the (100) Zn3SSeTe surface (space group Imm2) (slab thickness = 6.0 Å) was studied in r2SCAN+D3(BJ), where its surface energy equals 0.55 J/m2.